Simulation summary

r2SCAN run on BaRhBiO6 (P312), neutral O interstitial, 27-atom cell, from the pure elements finished: E_form = 0.68 eV
HSE06 run on monoclinic Sc₄PSe₂S (P2/m), neutral P-on-Se antisite (site 1 of 2), 32 atoms per supercell, pure elements as reference (remark: doubtful: it includes the strain energy of another functional's geometry) finished: E_form = 0.05 eV
PET-OMat-S (machine-learned potential) run on rhombohedral SrNiGe₂ (strontium nickel germanide) (R3̄m), neutral vacancy on the Sr sublattice, 32 atoms per supercell, pure elements as reference finished: E_form = 2.44 eV
r2SCAN run on monoclinic Ti₃Ta₂Nb₂Ru₇ intermetallic (Pm), neutral vacancy on the Ru sublattice (site 2 of 7), 28 atoms per supercell, pure elements as reference finished: E_form = 2.13 eV
MACE-MPA-0 (machine-learned potential) run on rhombohedral Mg₂Fe₃P (magnesium iron phosphide) (R3̄m), neutral Mg-on-Fe antisite, 24 atoms per supercell, pure elements as reference (remark: not the ground state) finished: E_form = 0.90 eV
r²SCAN+rVV10 run on ScPdGa5 (P4/mmm), neutral Pd vacancy, 28-atom cell, from the pure elements finished: E_form = 1.72 eV
rMS-RPBEl run on cubic FeCoNiAl intermetallic (F4̄3m), neutral vacancy on the Co sublattice, 32 atoms per supercell, pure elements as reference (remark: doubtful: it includes the strain energy of another functional's geometry) finished: E_form = 1.13 eV
LDA run on tetragonal VMo₅Ge₂ (vanadium molybdenum germanide) (P4̄m2), neutral Ge-on-Mo antisite (next to 2 V), 32 atoms per supercell, pure elements as reference (remark: doubtful: it includes the strain energy of another functional's geometry) finished: E_form = 1.73 eV
r2SCAN run on ScSbSe₂Te, neutral vacancy on the Te sublattice (next to 3 Sb) in a sheet, 30 atoms per supercell, pure elements as reference finished: E_form = 1.60 eV
BEEF-vdW run on hexagonal AuCu₂ intermetallic (P6₃/mmc), neutral vacancy on the Cu sublattice (6-fold site), 36-atom supercell, Cu-rich conditions (remark: doubtful: it includes the strain energy of another functional's geometry) finished: E_form = -0.02 eV
PET-MAD-S 1.6 (machine-learned potential) run on Y3Au7Ga4 (P-1), neutral Y vacancy (site 1 of 2), 28-atom cell, from the pure elements finished: E_form = 3.12 eV
PET-MAD-S 1.6 (machine-learned potential) run on cubic MgRh₃B (magnesium rhodium boride) (Pm3̄m), neutral native B interstitial, 35 atoms per supercell, pure elements as reference finished: E_form = -0.84 eV
r²SCAN+D3(BJ) run on monoclinic In₃GaSe₂S₂ (Cm), neutral native S interstitial, 24 atoms per supercell, pure elements as reference finished: E_form = 1.05 eV
SevenNet-l3i5 (machine-learned potential) run on orthorhombic Y₃ScO₆ (yttrium scandium oxide) (Cmc2₁), neutral F at an interstitial site, 40 atoms per supercell, pure elements as reference finished: E_form = -1.71 eV
r²SCAN+rVV10 run on tetragonal Co₃NiAl₄ intermetallic (P4/mmm), neutral O at an interstitial site, 32 atoms per supercell, pure elements as reference finished: E_form = -0.04 eV
HSE06 run on rhombohedral Mg₂ScTaO₆ (magnesium scandium tantalum oxide) (R3), neutral vacancy on the O sublattice (site 2 of 2), 40 atoms per supercell, pure elements as reference finished: E_form = 6.67 eV
MACE-MPA-0 (machine-learned potential) run on tetragonal Pt₅SnSb (platinum tin antimonide) (P4/mmm), neutral vacancy on the Sb sublattice, 28 atoms per supercell, pure elements as reference finished: E_form = 3.30 eV
PBEsol run on Fe2PdAl2B2 (Cmmm), neutral Fe-on-Al antisite, 35-atom cell, from the pure elements finished: E_form = 1.04 eV
r2SCAN run on Ti6Bi2N (P-3m1), neutral O interstitial, 27-atom cell, from the pure elements finished: E_form = -4.16 eV
r2SCAN run on orthorhombic OsGa₂ intermetallic (Fddd), neutral Ga-on-Os antisite, 36-atom supercell, Ga-rich conditions finished: E_form = 2.89 eV
r2SCAN run on orthorhombic Ir₆Zn₅Ge (iridium zinc germanide) (Cmmm), neutral vacancy on the Zn sublattice (site 2 of 3), 36 atoms per supercell, pure elements as reference finished: E_form = 3.00 eV
MACE-MPA-0 (machine-learned potential) run on orthorhombic Y₃GeTe₂ (Immm), neutral vacancy on the Y sublattice (site 1 of 2), 30 atoms per supercell, pure elements as reference finished: E_form = 2.12 eV
PBEsol run on rhombohedral ScRh₄Ga₃ intermetallic (R3̄m), neutral vacancy on the Sc sublattice, 32 atoms per supercell, pure elements as reference finished: E_form = 2.88 eV
r2SCAN run on monoclinic NbVO₅ (niobium vanadium oxide) (C2), neutral vanadium-on-Nb antisite, 28 atoms per supercell, pure elements as reference (remark: doubtful: it includes the strain energy of another functional's geometry) finished: E_form = 2.40 eV